| crystal | symmetry | case | method | remark | result |
|---|---|---|---|---|---|
| hexagonal lanthanum sesquioxide | P-3m1, trigonal | vacancy-germanium pair (V_La–Ge_La), charge -2, atom: O with 1 Ge at 1.76 Å and 3 La at 2.53 to 3.06 Å, 1.8 Å from the defect | DFT (r2SCAN) | - | QTAIM atomic charge of O in the ground state -1.34 e; defect-induced change in the Bader charge on oxygen 0.03 e |
| bond cleavage in adsorbed C2H6 yielding C2H5* + H* on the Mo/Si termination of tetragonal MoSi2(110) | - | - | harmonic transition-state theory on optB88-vdW//rev-vdW-DF2 | the same calculation in rev-vdW-DF2 missed its lab check on barriers | log10 of the forward rate constant in s⁻¹ at 200 °C 2.8; log10 of the forward rate constant in s⁻¹ at 300 °C 4.4; log10 of the forward rate constant in s⁻¹ at 400 °C 5.6; log₁₀(k_−1/s⁻¹), reverse step, per site with θ = 1 for each reacting adsorbate, T = 300 °C 7.9; log10 of the reactive uptake coefficient per gas-surface collision at T = 300 °C -7.0 |
| the reaction PtF4* → PtF3* + F* on Pt(111) | - | - | r2SCAN+rVV10//rev-vdW-DF2 | this method puts whole depositions too far uphill | reaction energy with each species adsorbed separately 0.02 eV |
| elemental tantalum (Ta) | Im-3m, cubic | randomly distributed Ti_Ta substitutional defects, 25.0 per 100 lattice sites, atoms at rest, averaged over directions | LDA + Kubo-Greenwood on PBEsol geometries | spin-orbit coupling, which is left out, would probably raise it | ρ_res 13.2 micro-ohm cm; residual resistivity per unit defect concentration 0.53 μΩ cm per % of sites |
| AlP | F-43m | Mg on Al's site at the P core of the 30° Shockley partial, Burgers vector 1/6⟨112⟩, line along ⟨110⟩, glide plane (111), core structure: glide set, with its core atoms paired along the line, one defect per 15.5 Å of line | DFT (r2SCAN) | this method missed its lab check in Si; the clean dislocation would itself be charged; includes the potential of a charged line, which depends on the cell | defect–dislocation interaction energy at defect charge q = -1, with attraction counted as positive 0.64 eV |
| hydroxylated monoclinic HfO2(001), with 7.6 bridging OH per nm² | - | reaction O-H* + Zr(NMe2)4 → O-Zr(NMe2)3* + HNMe2 (first ligand exchange), 1.06 nm² cell | r2SCAN+rVV10 | - | length of the new zirconium–oxygen bond in the reaction product 2.14 Å |
| aqueous oxidation of the Ge-Ge bond of Ge(OGeH3)2(GeH3)-GeH3 (a cluster model of germanium under its native oxide) by H2O2 | - | 3 further explicit waters, etchant at 1 mol/L, multistep oxidation | LC-ωPBE-D3(BJ)/SMD//B3LYP-D4 | this method missed its lab check; the change with temperature is unreliable; ωB97M-V's barriers for Ge and SiGe are far above those from measured etch rates | log10 k (Eyring, per bond, k in s⁻¹, 80 °C, 1 M etchant) -11.2 |
| 4H-SiC | P63mc | S on C's site next to a vacancy of Si, on the hexagonal site of C and the quasi-cubic site of Si, net spin 1 μB at charge -1 and 0 μB at charge -2 | hybrid DFT (HSE06) | - | ΔQ (-1/-2) 0.80 amu^½ Å; peak atomic displacement for the -1/-2 charge-state pair 0.07 Å |
| ordered Hf0.5Zr0.5O2 | Pc, monoclinic | tantalum-silicon pair (Ta_Hf–Si_Hf), polar orthorhombic phase, Hf and Zr in alternate (001) planes, charge +1, C1 symmetry, local vibrational mode: the 3rd highest of 3 | PBEsol at r2SCAN's lattice | its lab check passed, but had no case like this; may lie within the host's longitudinal optical band | harmonic frequency ω 786 cm^-1 |
| amorphous 3:2:1 indium-gallium-zinc oxide | - | In atom (bonded to 6 O at 2.07 to 2.50 Å), defect-free, quenched sample 6 | LAK on r2SCAN geometries | such values missed their lab check, which had only other elements; a learned potential made the glass | nuclear quadrupole interaction constant C_Q(¹¹⁵In) -254 MHz |
| cubic scandium sesquioxide | Ia-3, cubic | vacancy-zirconium pair (V_O–Zr_Sc), in its lowest form at each charge | hybrid DFT (HSE06) | not checked against measurements | formation energy relative to the unstrained crystal at -1.5% hydrostatic volume strain, charge -1, Fermi energy at the valence band edge 66 meV; formation energy relative to the unstrained crystal at +1.5% hydrostatic volume strain, charge -1, Fermi energy at the valence band edge -70 meV; strain-induced change in formation energy of the defect in charge state -1 with the Fermi level at the valence band maximum, most favourable orientation, (001) biaxial strain of -2% -47 meV; strain-induced change in formation energy of the defect in charge state -1 with the Fermi level at the valence band maximum, most favourable orientation, (001) biaxial strain of +2% -241 meV; change in defect formation energy at -1% strain under uniaxial stress along [110] for charge state -1, most favorable orientation, Fermi level at the VBM -12 meV; change in defect formation energy at +1% strain under uniaxial stress along [110] for charge state -1, most favorable orientation, Fermi level at the VBM -59 meV |
| 2H-WSe2 | P63/mmc | N on Se's site next to a vacancy of Se, 2H polytype, at the measured lattice, charge +1, C3v symmetry | hybrid DFT (HSE06) | - | ⟨d(N–W)⟩ over 3 W neighbors of the defect N 1.939 Å |
| amorphous InZnO_x (In/Zn = 1/1) | - | O atom (bonded to 2 In and 2 Zn; 3.33 Å from the defect) at an O vacancy (charge +2; the missing O was bonded to 2 In and 2 Zn; nearest metals Zn at 2.4 Å, In at 2.5 Å, Zn at 2.7 Å, In at 2.8 Å and Zn at 2.9 Å) | LAK on r2SCAN geometries | such values missed their lab check; a learned potential made the glass | NQCC C_Q for ¹⁷O -2.36 MHz |
| alpha-dibismuth tritelluride | - | zinc in an interstitial position, with the pure elements as reservoirs | hybrid DFT (HSE06) | a lower state may be missing; not checked against measurements | defect formation energy with EF halfway between the VBM and CBM -0.14 eV; favored charge state for the Fermi level at the gap center 2 e; defect formation energy of the +2 charge state for EF at the valence band edge -1.00 eV |
| reaction Ru(CH2CHCHCH2)(PhEt)* → Ru(CH2CHCHCH)(PhEt)* + H* on Ru(10-15) precovered with 5.9 CO per nm² | - | 1.69 nm² cell, PhEt: ethylbenzene | harmonic transition-state theory on rev-vdW-DF2 | this method missed its lab check on clean surfaces' barriers; an adsorbed state may be short-lived; may be too fast, as any rise to the separated fragments isn't counted | log10 of the forward rate constant in s⁻¹ at 200 °C 7.0; log10 of the forward rate constant in s⁻¹ at 300 °C 8.0; log10 of the forward rate constant in s⁻¹ at 400 °C 8.6 |
| TiC | Fm-3m | He trapped at a vacancy of Ti, He next to 5 Ti and 14 C, host C displaced off the lattice sites, including the vacancy's formation, He taken from He gas, removed Ti referred to the pure element | RPBE on rescaled r2SCAN geometries | not checked against measurements | solution energy without ZPE correction 7.07 eV; impurity solution energy after r2SCAN zero-point correction 7.13 eV |
| amorphous GaZnO_x (Ga/Zn = 2/1) | - | Ga atom (bonded to 4 O; 3.96 Å from the defect) at interstitial H (charge -1; as a hydroxyl; nearest metals Ga at 2.4 Å, Ga at 2.4 Å, Ga at 2.6 Å, Ga at 2.9 Å and Ga at 3.0 Å) | DFT (r2SCAN) | not checked against measurements; a learned potential made the glass; metals trap two of the electrons; includes a lasting rearrangement of the glass; without the cell's charged background, about 0.2 eV higher per unit of positive charge; with the core hole its sign may differ | initial-state ΔBE(Ga 1s) vs. the Ga mean in the defect-free film 0.27 eV; initial-state Ga 1s core-level shift (CLS) from the same atom's binding energy in the pristine structure -0.02 eV |
| gas-phase dissociative electron attachment e⁻ + RhCp(vtms)(CO) → Rh(vtms)(CO)⁻ + Cp | - | vtms: vinyltrimethylsilane | B2GP-PLYP-D3(BJ)//ωB97X-D3(BJ) | not checked against measurements | thermodynamic threshold (T = 0 K) 1.69 eV |
| excess boron atom in a-TiN | - | in one cell, at the most stable site, with nearby atoms N 1.49, Ti 2.14, Ti 2.23, Ti 2.33, Ti 2.38, Ti 2.56, Ti 2.73 Å away | DFT (r2SCAN) | a most stable site has a host atom moved to another place, and a lower one may have been missed; a learned potential made the glass | ω_min of the three B vibrational modes in the frozen-host approximation 373 cm^-1; B local vibrational mode (LVM) frequency (middle of three, fixed host) 596 cm^-1; highest of the three B vibrational frequencies with host atoms fixed 800 cm^-1 |
| the gas-phase insertion Al(CH3)3 + SiHCl → Al(SiHClCH3)(CH3)2 | - | - | collision theory for hard spheres 5 Å across | not checked against measurements; no saddle was found, and the real rate may be far lower; may be far slower at low pressure | log10 rate constant (upper bound, cm3 molecule-1 s-1, 100 °C, high-P limit) -9.4; log10 rate constant (upper bound, cm3 molecule-1 s-1, 200 °C, high-P limit) -9.4; log10 rate constant (upper bound, cm3 molecule-1 s-1, 300 °C, high-P limit) -9.3; log10 rate constant (upper bound, cm3 molecule-1 s-1, 400 °C, high-P limit) -9.3 |
| Pt(111)/w-Al0.67Sc0.33N(0001)/Pt(111) capacitor in short circuit | - | 8 cation planes thick, ordered alloy with zigzag chains of the rarer cation, fcc Pt strained to fit the film, abrupt single-domain model, with Ga in place of all the outermost cations at its top interface, polarized away from the top interface | spin-polarized r2SCAN+rVV10 on geometries relaxed without spin | the same calculation in HSE06 missed its lab check | Φn (P pointing away from the interface) 1.63 eV; electron barrier Φe at the interface with positive bound polarization charge 2.21 eV; hole SBH at the interface on the tail side of the polarization vector 1.72 eV; p-type SBH (polarization into the interface) 1.14 eV |
| amorphous 1:3:6 indium-gallium-zinc oxide | - | H atom (neighbours Ga at 1.59 Å (which has 3 O), Zn at 1.72 Å (4 O); nearest O at 2.29 and 2.48 Å) at an O vacancy with one H 4.0 Å away (charge 0; as H on metal; the missing O was bonded to 1 Ga and 3 Zn; the metals nearest to the vacant site are Zn at 1.6 Å, Zn at 1.7 Å, Zn at 1.8 Å, Zn at 3.5 Å and Zn at 3.5 Å) | HSE06 on r2SCAN geometries | not checked against measurements; a learned potential made the glass; this form is never the stable one in HSE06 | A_iso(¹H) 13.2 MHz; ¹H hyperfine coupling tensor principal component (smallest in magnitude) 11.8 MHz; intermediate-magnitude principal value of the ¹H hyperfine tensor 12.0 MHz; ¹H hyperfine interaction along the principal axis of strongest coupling 15.9 MHz |
| hydrogen in-diffusion at Mo(111) | - | the most weakly bound atom of an adsorbed layer of 9.7 H atoms/nm² (5 per cell), with the others left on the surface, from its most stable site up to 2.15 Å deep to that 2.15 to 4.3 Å deep, no tunneling | rev-vdW-DF2 + harmonic transition-state theory | not checked against measurements | log₁₀(k/s⁻¹) at 200 °C 11.4; log₁₀(k/s⁻¹) at 300 °C 11.8; log₁₀(k/s⁻¹) at 400 °C 12.0 |
| the reaction Al(CH3)3* → Al(CH3)2* + CH3* on Al/Ir-terminated IrAl(110) precovered with 7.8 Cl per nm² | - | 1.02 nm² cell | optB88-vdW//rev-vdW-DF2 | the same calculation in rev-vdW-DF2 missed its lab check on clean surfaces' barriers; the layer rearranges into a higher form than its reference, and a lower one may exist; only an estimate, as no saddle converged | ETS − E(separately adsorbed products) 0.34 eV |
| gaseous GeCl3(dmae) | - | name: trichloro(2-dimethylaminoethoxy)germane | binary-encounter-Bethe (BEB) theory on Hartree-Fock orbitals with an ωB97M-V threshold | this method missed its lab check | σ_max (total electron-impact ionization) 24.8 Å² |
| thermal ALD of Rh on Rh(111) from Rh(MeCp)(chd), then O3 | - | doses: 10 Pa for 2 s then 100 Pa for 10 s, with 5 s purges, chd: 1,3-cyclohexadiene | a mean-field microkinetic model on optB88-vdW//rev-vdW-DF2 (worse than guessing on published processes) | this model missed its lab check; the model has no sink for the precursor's carbon, so any that stays limits growth; self-limited growth | net Rh loading per cycle at T = 200 °C 3.6 atoms/nm²; net Rh loading per cycle at T = 300 °C 3.0 atoms/nm²; net Rh loading per cycle at T = 400 °C 2.6 atoms/nm² |
| Si(100)-(2×1) with Br-saturated dimers (1 Br on each dimer Si) | - | one impact of a neutral 25 eV Br atom, incident along the normal, aimed at a point 0.1 Å from the highest Si atom, on a line that passes 0.77 Å from Br 2.1 Å above the top and 0.10 Å from Si at the top, slab at 0 K, at the moment of the greatest force on the projectile | r2SCAN molecular dynamics | one trajectory, not a mean | net force on the projectile 41.8 eV/Å; projectile–Br nearest-neighbor distance 1.67 Å; instantaneous penetration depth of the projectile from the topmost host atom (negative above it) -3.38 Å; kinetic energy carried by the projectile 10.57 eV |
| wurtzite gallium mononitride | - | lithium-germanium pair (Li_Ga–Ge_Ga), charge 0, spin 1/2, about Cs symmetry, nucleus: Ga with 4 N at 1.93 to 1.96 Å, 1.94 Å from the atom with the most spin, mean of 2 alike | hybrid DFT (HSE06) | the isotropic part lacks core polarization | ⁶⁹Ga A-tensor eigenvalue of least magnitude -93.2 MHz; intermediate-magnitude principal value of the ⁶⁹Ga hyperfine tensor -94.1 MHz; ⁶⁹Ga principal hyperfine coupling constant (largest in magnitude) -94.7 MHz |
| β-gallium sesquioxide | - | lithium-beryllium pair (Li_Ga–Be_Ga), in its lowest form at each charge | DFT (r2SCAN) | not checked against measurements | minimum eigenvalue of the elastic dipole tensor P(q = -1), electron chemical potential at the VBM (positive for a defect that expands the host) -1.4 eV; intermediate principal double-force moment of the defect (elastic dipole, positive = expansive), charge -1, Fermi level at the top of the valence band -0.2 eV; maximum principal elastic dipole, charge -1, EF − E_VBM = 0 (positive for expansion) 2.1 eV |
| AlN (000-1) surface, H-covered | - | reaction GeH4(g) + H* → GeH3* + H2(g) (exchange with a surface group; the molecule's Ge atom gives one of its own H atoms to the leaving group, and takes the surface's) at a surface N atom, H on three top atoms in four, 1.00 nm² cell | rev-vdW-DF2//r2SCAN+rVV10 | not checked against measurements; a lower path may exist | activation barrier from an intermediate 2.87 eV; energy of the transition state with respect to the infinitely separated reactants 2.21 eV; reverse activation energy relative to the adsorbed products 2.30 eV |
| bare TiN(100) | - | N atom (in C2H6N; bonded to 2 C, and to Ti of the surface) of the adsorbed product of the step ZrCp(NMe2)3 → Zr(C5H5)(NMe2)2* + NMe2*, coverage 0.86 per nm² | r2SCAN ΔSCF on r2SCAN+rVV10 geometries | its lab check passed, but had no case like this; the program warned about the relaxation's electronic state; the product may have lower forms | initial-state N 1s chemical shift referenced to the substrate signal -0.31 eV |
| amorphous GaZnO_x (Ga/Zn = 1/5) | - | Zn atom (bonded to 4 O at 1.97 to 2.02 Å), defect-free, quenched sample 7 | LAK on r2SCAN geometries | such values missed their lab check; a learned potential made the glass | nuclear quadrupole coupling constant C_Q of ⁶⁷Zn 19.8 MHz |